Computed values

Within DFT-PBEsol, CoZnTe2 (#164) is found to have an atomic volume of 19.6 Å^3/atom.

Within SevenNet-l3i5 (machine-learned potential), HfGeSi2O8 (#44) (at 20 GPa) is found to have an atomic volume of 8.9 Å^3/atom.